Relaxed structures from a DFT study of a vacancy of Cd next to a vacancy of Cd in CdTe (F-43m)

They can include metastable forms and reference structures, such as a clean host or a free molecule. Learned potentials proposed many of the starting structures, and made any amorphous part.

The perfect supercell (152 Cd and 152 Te atoms), relaxed in r2SCAN:
304
Lattice="6.5574 -16.3936 16.3936 22.951 3.2787 6.5574 -16.3936 16.3936 6.5574" pbc="T T T"
Cd -0.001 0 0
Te -1.64 1.64 1.639
Cd 3.278 0 3.279
Cd -0.001 3.279 3.279
Cd 6.557 3.279 3.279
Cd -3.279 6.557 3.279
Te 4.917 -1.639 4.918
Te 1.639 1.64 4.918
Te 8.196 1.64 4.918
Te 14.753 1.64 4.918
Te -1.64 4.918 4.918
Te 4.917 4.918 4.918
Te -4.919 8.197 4.918
Cd 3.278 -3.279 6.557
Cd -0.001 0 6.557
Cd 6.557 0 6.557
Cd 13.114 0 6.557
Cd -3.279 3.279 6.557
Cd 3.278 3.279 6.557
Cd 9.835 3.279 6.557
Cd 16.393 3.279 6.557
Cd -6.558 6.557 6.557
Cd -0.001 6.557 6.557
Cd 6.557 6.557 6.557
Cd 13.114 6.558 6.557
Cd -9.837 9.836 6.557
Cd -3.279 9.836 6.557
Cd 3.278 9.836 6.557
Cd -13.116 13.115 6.557
Cd -6.558 13.115 6.558
Te 4.917 -4.918 8.197
Te 1.639 -1.639 8.197
Te 8.196 -1.639 8.197
Te 14.753 -1.639 8.197
Te -1.64 1.64 8.197
Te 4.917 1.64 8.197
Te 11.475 1.64 8.197
Te 18.032 1.64 8.197
Te -4.919 4.918 8.197
Te 1.639 4.918 8.197
Te 8.196 4.918 8.197
Te 14.753 4.918 8.197
Te -8.198 8.197 8.197
Te -1.64 8.197 8.197
Te 4.917 8.197 8.197
Te 11.475 8.197 8.197
Te -11.476 11.476 8.197
Te -4.919 11.476 8.197
Te 1.639 11.476 8.197
Te -14.755 14.754 8.197
Te -8.198 14.754 8.197
Cd 3.278 -6.557 9.836
Cd 9.835 -6.557 9.836
Cd -0.001 -3.279 9.836
Cd 6.557 -3.279 9.836
Cd 13.114 -3.279 9.836
Cd -3.279 0 9.836
Cd 3.278 0 9.836
Cd 9.835 0 9.836
Cd 16.393 0 9.836
Cd 22.95 0 9.836
Cd -6.558 3.279 9.836
Cd -0.001 3.279 9.836
Cd 6.557 3.279 9.836
Cd 13.114 3.279 9.836
Cd 19.672 3.279 9.836
Cd -3.28 6.557 9.836
Cd 3.278 6.557 9.836
Cd 9.835 6.557 9.836
Cd 16.393 6.557 9.836
Cd -6.558 9.836 9.836
Cd -0.001 9.836 9.836
Cd 6.557 9.836 9.836
Cd 13.114 9.836 9.836
Cd -9.837 13.115 9.836
Cd -3.279 13.115 9.836
Cd 3.278 13.115 9.836
Cd 9.835 13.115 9.836
Cd -6.558 16.394 9.836
Cd -0.001 16.394 9.836
Te 4.917 -8.197 11.475
Te 1.639 -4.918 11.475
Te 8.196 -4.918 11.475
Te 14.753 -4.918 11.475
Te -1.64 -1.639 11.475
Te 4.917 -1.639 11.475
Te 11.475 -1.639 11.475
Te 18.032 -1.639 11.475
Te 24.59 -1.639 11.475
Te -4.919 1.64 11.475
Te 1.639 1.64 11.475
Te 8.196 1.64 11.475
Te 14.753 1.64 11.475
Te 21.311 1.64 11.475
Te -8.198 4.918 11.475
Te -1.64 4.918 11.475
Te 4.917 4.918 11.475
Te 11.475 4.918 11.475
Te 18.032 4.918 11.475
Te -11.476 8.197 11.475
Te -4.919 8.197 11.475
Te 1.639 8.197 11.475
Te 8.196 8.197 11.475
Te 14.753 8.197 11.475
Te -8.197 11.476 11.475
Te -1.64 11.476 11.476
Te 4.917 11.476 11.476
Te 11.475 11.476 11.475
Te -4.919 14.754 11.475
Te 1.639 14.754 11.475
Te 8.196 14.754 11.475
Cd 3.278 -9.836 13.115
Cd 9.835 -9.836 13.115
Cd -0.001 -6.558 13.115
Cd 6.557 -6.557 13.115
Cd 13.114 -6.557 13.115
Cd 3.278 -3.279 13.115
Cd 9.835 -3.279 13.115
Cd 16.393 -3.279 13.115
Cd 22.95 -3.279 13.115
Cd -0.001 0 13.115
Cd 6.557 0 13.115
Cd 13.114 0 13.115
Cd 19.672 0 13.115
Cd -3.279 3.279 13.115
Cd 3.278 3.279 13.115
Cd 9.835 3.279 13.115
Cd 16.393 3.279 13.115
Cd -6.558 6.557 13.115
Cd -0.001 6.557 13.115
Cd 6.557 6.557 13.115
Cd 13.114 6.557 13.115
Cd -9.837 9.836 13.115
Cd -3.279 9.836 13.115
Cd 3.278 9.836 13.115
Cd 9.835 9.836 13.115
Cd -6.558 13.115 13.115
Cd -0.001 13.115 13.115
Cd 6.557 13.115 13.115
Cd 3.278 16.394 13.115
Te 4.917 -11.475 14.754
Te 11.475 -11.475 14.754
Te 1.639 -8.197 14.754
Te 8.196 -8.197 14.754
Te 14.753 -8.197 14.754
Te -1.64 -4.918 14.754
Te 4.917 -4.918 14.754
Te 11.475 -4.918 14.754
Te 18.032 -4.918 14.754
Te 24.59 -4.918 14.754
Te -4.919 -1.639 14.754
Te 1.639 -1.639 14.754
Te 8.196 -1.639 14.754
Te 14.754 -1.639 14.754
Te 21.311 -1.639 14.754
Te -1.64 1.64 14.754
Te 4.917 1.64 14.754
Te 11.475 1.64 14.754
Te 18.032 1.64 14.754
Te -4.919 4.918 14.754
Te 1.639 4.918 14.754
Te 8.196 4.918 14.754
Te 14.753 4.918 14.754
Te -8.198 8.197 14.754
Te -1.64 8.197 14.754
Te 4.917 8.197 14.754
Te 11.475 8.197 14.754
Te -4.919 11.476 14.754
Te 1.639 11.476 14.754
Te 8.196 11.476 14.754
Te 4.917 14.754 14.754
Cd 9.835 -13.115 16.394
Cd 6.557 -9.836 16.394
Cd 13.114 -9.836 16.394
Cd 19.672 -9.836 16.394
Cd 3.278 -6.557 16.394
Cd 9.835 -6.557 16.394
Cd 16.393 -6.557 16.394
Cd 22.95 -6.557 16.394
Cd -0.001 -3.279 16.394
Cd 6.557 -3.279 16.394
Cd 13.114 -3.279 16.394
Cd 19.672 -3.279 16.394
Cd -3.279 0 16.394
Cd 3.278 0 16.394
Cd 9.835 0 16.394
Cd 16.393 0 16.394
Cd -6.558 3.279 16.394
Cd -0.001 3.279 16.394
Cd 6.557 3.279 16.394
Cd 13.114 3.279 16.394
Cd -9.837 6.557 16.394
Cd -3.28 6.557 16.394
Cd 3.278 6.557 16.394
Cd 9.835 6.557 16.394
Cd -0.001 9.836 16.394
Cd 6.557 9.836 16.394
Cd 13.114 9.836 16.394
Cd 3.278 13.115 16.394
Cd 9.835 13.115 16.394
Te 11.475 -14.754 18.033
Te 8.196 -11.475 18.033
Te 14.753 -11.475 18.033
Te 4.917 -8.197 18.033
Te 11.475 -8.197 18.033
Te 18.032 -8.197 18.033
Te 24.59 -8.197 18.033
Te 1.639 -4.918 18.033
Te 8.196 -4.918 18.033
Te 14.753 -4.918 18.033
Te 21.311 -4.918 18.033
Te -1.64 -1.639 18.033
Te 4.917 -1.639 18.033
Te 11.475 -1.639 18.033
Te 18.032 -1.639 18.033
Te -4.919 1.639 18.033
Te 1.639 1.64 18.033
Te 8.196 1.64 18.033
Te 14.753 1.64 18.033
Te -8.197 4.918 18.033
Te -1.64 4.918 18.033
Te 4.917 4.918 18.033
Te 11.475 4.918 18.033
Te -4.919 8.197 18.033
Te 1.639 8.197 18.033
Te 8.196 8.197 18.033
Te 4.917 11.476 18.033
Cd 19.672 -13.115 19.672
Cd 9.835 -9.836 19.672
Cd 16.393 -9.836 19.672
Cd 22.95 -9.836 19.672
Cd -0.001 -6.557 19.672
Cd 6.557 -6.557 19.672
Cd 13.114 -6.557 19.672
Cd 19.672 -6.557 19.672
Cd -3.279 -3.279 19.672
Cd 3.278 -3.279 19.672
Cd 9.835 -3.279 19.672
Cd 16.393 -3.279 19.672
Cd -6.558 0 19.672
Cd -0.001 0 19.672
Cd 6.557 0 19.672
Cd 13.114 0 19.672
Cd 19.672 0 19.672
Cd -9.837 3.279 19.672
Cd -3.28 3.279 19.672
Cd 3.278 3.279 19.672
Cd 9.835 3.279 19.672
Cd 16.393 3.279 19.672
Cd -0.001 6.557 19.672
Cd 6.557 6.557 19.672
Cd 13.114 6.557 19.672
Cd 3.278 9.836 19.672
Cd 9.835 9.836 19.672
Te 18.032 -11.475 21.312
Te 24.59 -11.475 21.312
Te 8.196 -8.197 21.312
Te 14.753 -8.196 21.312
Te 21.311 -8.197 21.312
Te -1.64 -4.918 21.312
Te 4.917 -4.918 21.312
Te 11.475 -4.918 21.312
Te 18.032 -4.918 21.312
Te -4.919 -1.639 21.312
Te 1.639 -1.639 21.312
Te 8.196 -1.639 21.312
Te 14.754 -1.639 21.312
Te -8.197 1.639 21.312
Te -1.64 1.64 21.312
Te 4.917 1.64 21.312
Te 11.475 1.64 21.312
Te 1.639 4.918 21.312
Te 8.196 4.918 21.312
Te 14.753 4.918 21.312
Te 4.917 8.197 21.312
Te 11.475 8.197 21.312
Cd 26.229 -9.836 22.951
Cd 16.393 -6.557 22.951
Cd 22.95 -6.557 22.951
Cd 6.557 -3.279 22.951
Cd 13.114 -3.279 22.951
Cd 19.672 -3.279 22.951
Cd -3.279 0 22.951
Cd 3.278 0 22.951
Cd 9.835 0 22.951
Cd 16.393 0 22.951
Cd -0.001 3.279 22.951
Cd 6.557 3.279 22.951
Cd 13.114 3.279 22.951
Cd 9.835 6.557 22.951
Te 24.59 -8.197 24.59
Te 14.753 -4.918 24.59
Te 21.311 -4.918 24.59
Te 4.917 -1.639 24.59
Te 11.475 -1.639 24.59
Te 18.032 -1.639 24.59
Te 1.639 1.64 24.59
Te 8.196 1.64 24.59
Te 14.754 1.639 24.59
Te 4.917 4.918 24.59
Te 11.475 4.918 24.59
Cd 13.114 0 26.23
Cd 9.835 3.279 26.23
Te 11.475 1.64 27.869

A periodic cell (150 Cd and 152 Te atoms, charge -2), relaxed in r2SCAN:
302
Lattice="6.5574 -16.3936 16.3936 22.951 3.2787 6.5574 -16.3936 16.3936 6.5574" pbc="T T T"
Te -1.635 1.616 1.633
Cd 3.27 0.013 3.296
Cd -0.008 3.269 3.276
Cd 6.551 3.298 3.295
Cd -3.28 6.548 3.283
Te 4.92 -1.632 4.926
Te 8.195 1.65 4.922
Te 14.736 1.638 4.919
Te 1.639 1.654 4.936
Te -1.642 4.91 4.919
Te 4.92 4.939 4.934
Te -4.923 8.187 4.922
Cd 3.264 -3.285 6.541
Cd -0.009 -0.006 6.552
Cd 6.554 0.014 6.569
Cd 13.12 -0.008 6.581
Cd 16.399 3.238 6.565
Cd -3.28 3.272 6.564
Cd 3.269 3.312 6.582
Cd 9.82 3.299 6.575
Cd -6.553 6.544 6.569
Cd 13.133 6.522 6.558
Cd -0.016 6.567 6.579
Cd 6.512 6.614 6.612
Cd -9.818 9.83 6.578
Cd -3.27 9.817 6.576
Cd -6.545 13.115 6.573
Cd -13 13.191 6.65
Cd 3.136 9.902 6.668
Te 4.915 -4.916 8.186
Te 14.767 -1.656 8.178
Te 1.638 -1.64 8.197
Te 8.198 -1.635 8.197
Te -1.635 1.639 8.205
Te 11.462 1.649 8.201
Te 18.036 1.615 8.199
Te 4.915 1.654 8.205
Te -4.913 4.911 8.211
Te 8.176 4.94 8.204
Te 14.767 4.896 8.203
Te 1.651 4.955 8.217
Te 11.508 8.15 8.213
Te -8.183 8.185 8.216
Te -1.625 8.215 8.219
Te 4.888 8.253 8.226
Te -11.439 11.46 8.247
Te -4.911 11.478 8.205
Te -14.755 14.761 8.219
Te -8.195 14.761 8.204
Te 1.735 11.597 8.352
Cd 3.274 -6.557 9.823
Cd 9.841 -6.553 9.817
Cd -0.012 -3.278 9.83
Cd 6.556 -3.276 9.83
Cd 13.139 -3.273 9.828
Cd 22.908 -0.051 9.788
Cd -3.288 0.004 9.833
Cd 3.268 0.016 9.838
Cd 9.828 0.01 9.846
Cd 16.368 -0.014 9.829
Cd -6.567 3.279 9.839
Cd 0.004 3.312 9.835
Cd 13.084 3.298 9.848
Cd 19.667 3.253 9.83
Cd 16.398 6.54 9.843
Cd -3.253 6.566 9.839
Cd -6.531 9.829 9.848
Cd 0.144 9.82 9.841
Cd 13.128 9.815 9.845
Cd 6.536 10.006 9.774
Cd 9.922 13.104 9.848
Cd -6.548 16.396 9.849
Cd 6.525 3.32 9.864
Cd 9.747 6.628 9.868
Cd 3.175 6.685 9.935
Cd -9.809 13.117 9.872
Cd -3.233 13.088 9.87
Cd -0.009 16.236 9.999
Te 4.903 12.143 10.811
Te 14.778 -4.928 11.445
Te 18.041 -1.647 11.445
Te -11.512 8.21 11.439
Te 1.737 14.594 11.353
Te 4.913 -8.196 11.472
Te 1.643 -4.911 11.47
Te 8.194 -4.92 11.469
Te -1.65 -1.638 11.479
Te 4.917 -1.633 11.47
Te 11.472 -1.641 11.471
Te 24.572 -1.643 11.464
Te -4.924 1.643 11.485
Te 14.733 1.649 11.475
Te 21.318 1.623 11.468
Te 1.64 1.657 11.48
Te 8.184 1.652 11.475
Te -8.213 4.916 11.48
Te -1.614 4.946 11.492
Te 18.038 4.902 11.482
Te 4.904 4.969 11.472
Te 11.432 4.954 11.466
Te -4.899 8.198 11.49
Te 14.762 8.175 11.489
Te 8.079 8.272 11.466
Te 11.514 11.447 11.507
Te -8.174 11.47 11.495
Te -1.586 11.48 11.475
Te -4.912 14.756 11.476
Te 1.796 8.407 11.607
Te 8.411 14.785 11.551
Cd 6.538 13.177 12.948
Cd 0.11 6.695 12.99
Cd 3.142 16.274 13.048
Cd 3.278 -9.843 13.109
Cd 9.84 -9.828 13.104
Cd 0.006 -6.56 13.101
Cd 6.557 -6.557 13.113
Cd 13.133 -6.549 13.08
Cd 3.284 -3.272 13.114
Cd 9.837 -3.278 13.11
Cd 16.395 -3.274 13.079
Cd 22.911 -3.295 13.084
Cd -0.006 0.02 13.106
Cd 6.547 0.015 13.118
Cd 13.102 0.002 13.114
Cd 19.656 -0.013 13.095
Cd -3.261 3.305 13.104
Cd 3.273 3.344 13.111
Cd 9.811 3.304 13.116
Cd 16.378 3.274 13.117
Cd -6.552 6.563 13.105
Cd 13.084 6.559 13.124
Cd -9.856 9.829 13.089
Cd -3.206 9.856 13.098
Cd 9.766 9.852 13.103
Cd -6.53 13.118 13.131
Cd 0.144 13.113 13.134
Cd 6.535 19.621 13.092
Cd 6.432 6.658 13.217
Te 4.74 8.4 14.559
Te 1.796 11.352 14.553
Te 1.637 -8.202 14.75
Te 14.753 -8.197 14.74
Te -1.63 -4.915 14.741
Te 11.475 -4.928 14.742
Te 18.027 -4.918 14.74
Te 24.586 -4.908 14.738
Te 1.637 -1.629 14.744
Te 14.751 -1.64 14.746
Te 4.912 1.663 14.745
Te 8.167 4.948 14.735
Te 1.633 4.975 14.736
Te -8.21 8.198 14.741
Te -1.598 8.208 14.744
Te 11.437 8.21 14.743
Te 8.082 11.49 14.686
Te 4.894 14.726 14.705
Te 4.912 -11.483 14.756
Te 11.466 -11.476 14.752
Te 8.195 -8.197 14.755
Te 4.919 -4.918 14.758
Te -4.935 -1.65 14.766
Te 8.187 -1.642 14.752
Te 21.297 -1.64 14.756
Te 11.456 1.648 14.751
Te 18.023 1.634 14.757
Te -1.643 1.65 14.758
Te -4.923 4.919 14.756
Te 14.736 4.915 14.762
Te -4.899 11.468 14.753
Cd 3.358 6.688 16.268
Cd 6.432 9.742 16.301
Cd 0.108 9.962 16.258
Cd 3.172 13.026 16.273
Cd 9.749 13.089 16.328
Cd 9.829 -13.123 16.39
Cd 6.555 -9.841 16.396
Cd 13.109 -9.821 16.387
Cd 19.669 -9.82 16.366
Cd 3.276 -6.561 16.394
Cd 9.836 -6.554 16.402
Cd 22.952 -6.562 16.363
Cd 16.385 -6.546 16.381
Cd 0.005 -3.272 16.384
Cd 6.567 -3.287 16.408
Cd 13.116 -3.288 16.379
Cd 19.644 -3.277 16.389
Cd -3.284 0.008 16.389
Cd 3.276 0.025 16.377
Cd 9.817 0.009 16.39
Cd 16.381 -0.005 16.396
Cd -6.559 3.275 16.387
Cd 0.021 3.329 16.359
Cd 6.551 3.307 16.393
Cd 13.102 3.266 16.401
Cd -9.842 6.558 16.384
Cd -3.246 6.589 16.353
Cd 9.802 6.563 16.39
Cd 13.091 9.83 16.387
Te 11.475 -14.745 18.043
Te 8.196 -11.48 18.034
Te 14.745 -11.475 18.02
Te 4.914 -8.2 18.033
Te 11.475 -8.19 18.045
Te 18.025 -8.195 18.02
Te 24.583 -8.199 18.027
Te 1.63 -4.921 18.029
Te 14.738 -4.921 18.043
Te 21.323 -4.912 18.008
Te -1.631 -1.627 18.023
Te 4.894 -1.645 18.016
Te 11.462 -1.649 18.019
Te -4.951 1.614 18.039
Te 8.179 1.637 18.042
Te 1.639 1.663 18.018
Te -8.203 4.918 18.028
Te -1.652 4.921 18.023
Te 11.463 4.92 18.033
Te 4.895 4.962 17.989
Te -4.918 8.195 18.017
Te 1.631 8.217 17.979
Te 8.168 8.22 18.006
Te 4.902 11.488 17.991
Te 8.205 -4.918 18.057
Te 18 -1.65 18.057
Te 14.734 1.622 18.057
Cd 19.699 -6.57 19.636
Cd 3.296 3.308 19.643
Cd 0.016 6.589 19.62
Cd 6.551 6.557 19.642
Cd 3.269 9.844 19.61
Cd 9.817 9.84 19.643
Cd 19.663 -13.126 19.672
Cd 22.965 -9.858 19.676
Cd 9.826 -9.828 19.687
Cd 16.384 -9.839 19.661
Cd 0 -6.565 19.679
Cd 6.554 -6.569 19.696
Cd 13.088 -6.533 19.714
Cd -3.255 -3.269 19.676
Cd 3.268 -3.282 19.681
Cd 9.891 -3.306 19.705
Cd 16.346 -3.281 19.713
Cd 13.117 -0.066 19.678
Cd -6.601 -0.047 19.667
Cd 0.011 0.019 19.659
Cd 6.533 -0.027 19.665
Cd 19.659 -0.003 19.67
Cd -9.832 3.277 19.678
Cd -3.294 3.281 19.653
Cd 9.833 3.279 19.668
Cd 16.39 3.276 19.675
Cd 13.106 6.551 19.681
Te 18.024 -11.476 21.306
Te 24.601 -11.51 21.306
Te 8.192 -8.198 21.324
Te 14.747 -8.211 21.305
Te 21.315 -8.211 21.305
Te -1.632 -4.917 21.321
Te 4.897 -4.925 21.308
Te 18.073 -4.917 21.273
Te 8.116 -1.741 21.309
Te -4.878 -1.603 21.309
Te 1.63 -1.629 21.307
Te -8.209 1.62 21.313
Te 4.916 1.647 21.302
Te 11.482 1.615 21.331
Te -1.632 1.661 21.296
Te 1.638 4.934 21.285
Te 8.181 4.907 21.311
Te 14.734 4.894 21.328
Te 4.913 8.206 21.285
Te 11.459 8.202 21.302
Te 11.473 -4.926 21.394
Te 14.685 -1.686 21.401
Cd 9.409 0.292 22.652
Cd 16.504 -6.646 22.875
Cd 22.952 -6.572 22.948
Cd 19.692 -3.285 22.941
Cd 0.01 3.3 22.934
Cd 9.821 6.557 22.937
Cd 26.226 -9.863 22.951
Cd -3.251 0.035 22.961
Cd 3.285 -0.004 22.956
Cd 16.377 -0.016 22.962
Cd 6.535 3.283 22.975
Cd 13.118 3.266 23.01
Cd 6.546 -3.445 23.104
Cd 13.148 -3.389 23.133
Te 24.591 -8.211 24.588
Te 14.966 -4.99 24.561
Te 21.316 -4.93 24.59
Te 4.903 -1.639 24.588
Te 18.072 -1.626 24.577
Te 14.685 1.546 24.632
Te 1.628 1.645 24.578
Te 4.896 4.932 24.591
Te 11.463 4.924 24.594
Te 8.118 1.636 24.687
Te 11.528 -2.267 25.218
Cd 13.152 -0.186 26.338
Cd 9.894 3.237 26.253
Te 11.477 1.552 27.876

A periodic cell (150 Cd and 152 Te atoms, charge -3, net moment 1 μB), relaxed in r2SCAN:
302
Lattice="6.5574 -16.3936 16.3936 22.951 3.2787 6.5574 -16.3936 16.3936 6.5574" pbc="T T T"
Te -1.639 1.642 1.638
Cd 3.297 0.009 3.265
Cd 0.004 3.285 3.278
Te 4.925 -1.641 4.909
Te 1.644 1.639 4.916
Te 8.213 1.633 4.897
Te 14.748 1.647 4.873
Te -1.638 4.925 4.92
Te 4.921 4.916 4.913
Te -4.912 8.217 4.923
Cd 3.285 -3.275 6.549
Cd 6.576 0.01 6.538
Cd 13.117 0.007 6.497
Cd 9.836 3.285 6.532
Cd 16.366 3.258 6.52
Cd -9.817 9.86 6.55
Cd -13.099 13.125 6.546
Cd 0.004 0.001 6.558
Cd -3.277 3.285 6.561
Cd 3.285 3.284 6.561
Cd -6.55 6.576 6.554
Cd -0.002 6.574 6.569
Cd 6.551 6.562 6.56
Cd -3.273 9.9 6.555
Cd 3.258 9.855 6.565
Te 4.92 -4.918 8.194
Te 1.642 -1.64 8.199
Te 8.207 -1.643 8.182
Te 14.747 -1.635 8.179
Te -1.637 1.642 8.201
Te 4.923 1.635 8.195
Te 11.477 1.637 8.18
Te 18.024 1.645 8.191
Te -4.916 4.925 8.201
Te 1.638 4.919 8.201
Te 8.192 4.916 8.197
Te 14.753 4.917 8.191
Te -8.187 8.212 8.202
Te -1.644 8.216 8.195
Te 4.905 8.202 8.199
Te 11.473 8.194 8.198
Te -11.471 11.482 8.2
Te -4.915 11.535 8.177
Te 1.617 11.497 8.189
Te -14.753 14.757 8.193
Te -8.154 14.766 8.186
Cd -3.19 13.265 9.69
Cd -6.46 16.522 9.715
Cd 3.274 -6.56 9.833
Cd 9.85 -6.557 9.827
Cd -0.002 -3.284 9.838
Cd 6.564 -3.27 9.831
Cd 13.126 -3.283 9.825
Cd -3.278 -0.002 9.843
Cd 3.281 0.006 9.849
Cd 9.838 0.006 9.824
Cd 16.385 -0.007 9.823
Cd 22.95 -0.002 9.827
Cd -6.555 3.28 9.84
Cd 6.551 3.284 9.848
Cd 13.104 3.278 9.823
Cd 19.667 3.277 9.829
Cd -3.264 6.57 9.842
Cd 9.827 6.557 9.839
Cd 16.387 6.558 9.828
Cd 6.548 9.835 9.846
Cd 13.111 9.84 9.833
Cd -6.52 9.885 9.806
Cd -0.003 9.858 9.848
Cd -9.796 13.149 9.801
Cd 3.26 13.107 9.848
Cd 0.008 3.277 9.856
Cd 3.277 6.558 9.855
Te -1.666 11.53 11.424
Te -4.916 14.777 11.419
Te 4.919 -8.197 11.475
Te 1.643 -4.917 11.48
Te 8.202 -4.92 11.469
Te 14.761 -4.931 11.465
Te -1.638 -1.64 11.479
Te 4.925 -1.639 11.479
Te 11.476 -1.644 11.468
Te 18.027 -1.643 11.472
Te 24.585 -1.642 11.475
Te -4.914 1.643 11.484
Te 1.645 1.639 11.492
Te 8.193 1.632 11.477
Te 14.747 1.638 11.473
Te 21.31 1.639 11.475
Te -8.198 4.92 11.48
Te -1.632 4.925 11.487
Te 4.908 4.912 11.492
Te 11.468 4.913 11.482
Te 18.031 4.921 11.477
Te -11.482 8.192 11.48
Te -4.918 8.212 11.467
Te 1.628 8.196 11.486
Te 8.187 8.193 11.487
Te 14.756 8.202 11.479
Te -8.193 11.483 11.466
Te 4.904 11.461 11.495
Te 11.478 11.482 11.482
Te 1.618 14.767 11.459
Te 8.192 14.757 11.479
Cd 3.269 -9.842 13.109
Cd 9.857 -9.845 13.118
Cd -0.006 -6.563 13.113
Cd 6.558 -6.552 13.119
Cd 13.135 -6.58 13.118
Cd 3.274 -3.264 13.134
Cd 9.833 -3.275 13.121
Cd 16.395 -3.299 13.116
Cd 22.943 -3.297 13.108
Cd 0.005 -0.005 13.144
Cd 6.535 0.023 13.149
Cd 13.103 0 13.118
Cd 19.668 -0.008 13.113
Cd -3.257 3.274 13.137
Cd 9.816 3.278 13.13
Cd 16.386 3.277 13.113
Cd -6.543 6.563 13.113
Cd 6.545 6.553 13.144
Cd 13.11 6.559 13.114
Cd -9.828 9.843 13.102
Cd 9.834 9.838 13.117
Cd -3.257 9.866 13.085
Cd -6.522 13.145 13.067
Cd -0.004 13.107 13.096
Cd 6.552 13.11 13.116
Cd 3.26 16.392 13.098
Cd 3.28 3.273 13.177
Cd 0.031 6.533 13.162
Cd 3.282 9.799 13.153
Te 11.496 -11.484 14.744
Te 8.204 -8.198 14.749
Te 14.771 -8.222 14.742
Te 11.48 -4.928 14.746
Te 18.033 -4.939 14.749
Te 14.751 -1.646 14.75
Te -1.642 8.208 14.741
Te -4.918 11.484 14.738
Te 4.921 -11.472 14.754
Te 1.644 -8.193 14.758
Te -1.637 -4.919 14.757
Te 4.925 -4.912 14.759
Te 24.584 -4.926 14.758
Te -4.915 -1.638 14.761
Te 1.651 -1.63 14.775
Te 8.191 -1.644 14.756
Te 21.308 -1.647 14.754
Te -1.622 1.646 14.775
Te 4.913 1.632 14.798
Te 11.461 1.631 14.764
Te 18.03 1.638 14.755
Te -4.91 4.925 14.757
Te 1.638 4.898 14.808
Te 8.177 4.902 14.776
Te 14.75 4.917 14.76
Te 4.888 8.142 14.808
Te -8.198 8.196 14.751
Te 11.473 8.197 14.761
Te 1.628 11.467 14.756
Te 8.187 11.469 14.763
Te 4.906 14.756 14.75
Cd 19.573 -9.957 16.312
Cd 9.862 -13.114 16.39
Cd 13.143 -9.853 16.4
Cd 6.559 -9.828 16.398
Cd 9.834 -6.551 16.402
Cd 16.393 -6.59 16.396
Cd 22.924 -6.597 16.369
Cd 3.272 -6.534 16.408
Cd -0.003 -3.262 16.412
Cd 13.104 -3.282 16.397
Cd 19.664 -3.3 16.39
Cd 6.521 -3.237 16.435
Cd -3.249 -0.007 16.411
Cd 9.793 0.011 16.424
Cd 16.385 -0.007 16.395
Cd -6.539 3.271 16.4
Cd 13.096 3.278 16.401
Cd -9.839 6.549 16.389
Cd -3.232 6.536 16.412
Cd 9.816 6.553 16.398
Cd 0.03 9.788 16.416
Cd 6.546 9.805 16.396
Cd 13.121 9.846 16.389
Cd 3.275 13.098 16.393
Cd 9.839 13.115 16.388
Cd 3.182 0.08 16.511
Cd 0.099 3.153 16.515
Cd 6.461 3.367 16.487
Cd 3.362 6.406 16.542
Te 11.496 -14.759 18.022
Te 8.203 -11.476 18.029
Te 14.783 -11.5 18.007
Te 4.923 -8.186 18.036
Te 11.478 -8.202 18.027
Te 18.04 -8.221 18.02
Te 24.583 -8.202 18.035
Te 1.651 -4.895 18.045
Te 8.19 -4.913 18.029
Te 14.751 -4.925 18.029
Te 21.313 -4.929 18.03
Te 11.465 -1.641 18.032
Te 18.03 -1.646 18.032
Te -4.899 1.646 18.04
Te 8.151 1.637 18.045
Te 14.749 1.637 18.035
Te -8.192 4.917 18.031
Te -1.598 4.913 18.034
Te 11.458 4.91 18.044
Te 1.638 8.14 18.049
Te -4.909 8.191 18.022
Te 8.176 8.173 18.049
Te 4.906 11.458 18.037
Te -1.61 -1.615 18.057
Te 4.901 -1.616 18.055
Te 1.792 1.768 18.212
Te 4.772 4.698 18.25
Cd 19.573 -13.194 19.555
Cd 22.912 -9.876 19.631
Cd 6.46 6.46 19.583
Cd 13.144 -13.106 19.656
Cd 16.385 -9.853 19.656
Cd 3.276 -9.817 19.676
Cd 9.837 -9.829 19.677
Cd 13.102 -6.555 19.677
Cd 19.66 -6.582 19.657
Cd 0.004 -6.528 19.669
Cd 6.534 -6.517 19.698
Cd -3.249 -3.261 19.666
Cd 16.384 -3.287 19.674
Cd 9.793 -3.248 19.688
Cd -6.535 0 19.67
Cd 0.177 -0.004 19.668
Cd 13.094 0.001 19.679
Cd 19.67 -0.005 19.677
Cd -9.837 3.273 19.667
Cd -3.196 3.259 19.69
Cd 9.781 3.269 19.682
Cd 16.394 3.275 19.678
Cd 13.104 6.551 19.672
Cd 3.277 9.77 19.676
Cd 9.819 9.817 19.67
Cd 3.183 -3.159 19.754
Cd 6.447 0.1 19.772
Cd 0.099 6.432 19.795
Te 1.793 4.735 21.181
Te 18.04 -11.486 21.291
Te 24.582 -11.471 21.307
Te 8.19 -8.189 21.309
Te 14.748 -8.197 21.31
Te 21.314 -8.203 21.306
Te -1.622 -4.895 21.32
Te 4.914 -4.87 21.308
Te 11.458 -4.907 21.307
Te 18.032 -4.925 21.309
Te -4.899 -1.629 21.317
Te 8.15 -1.627 21.312
Te 14.746 -1.641 21.314
Te -8.19 1.641 21.31
Te -1.567 1.642 21.308
Te 4.687 1.636 21.317
Te 11.459 1.637 21.315
Te 8.15 4.905 21.315
Te 14.754 4.919 21.315
Te 4.911 8.15 21.316
Te 11.463 8.185 21.319
Te 1.793 -1.457 21.44
Cd 0.1 -3.155 22.825
Cd 19.66 -9.849 22.93
Cd 26.222 -9.838 22.941
Cd 22.944 -6.559 22.943
Cd 19.669 -3.279 22.95
Cd -3.197 0.024 22.926
Cd 9.782 0.003 22.95
Cd 6.448 3.178 22.854
Cd 13.103 3.272 22.948
Cd 9.796 6.525 22.938
Cd 16.384 -6.56 22.951
Cd 13.094 -3.275 22.957
Cd 6.463 -3.184 23.046
Cd 16.392 -0.001 22.953
Cd 0.176 3.282 22.954
Te 4.775 -1.419 24.374
Te 1.792 1.511 24.411
Te 24.593 -8.191 24.592
Te 14.745 -4.916 24.595
Te 21.314 -4.915 24.593
Te 11.454 -1.637 24.593
Te 18.036 -1.635 24.595
Te 8.152 1.641 24.582
Te 14.754 1.642 24.594
Te 4.899 4.895 24.568
Te 11.469 4.918 24.59
Cd 6.463 -0.091 26.14
Cd 16.393 -3.274 26.23
Cd 13.102 -0.002 26.224
Cd 9.796 3.266 26.2
Te 11.462 1.647 27.859
Cd 13.113 3.278 29.496
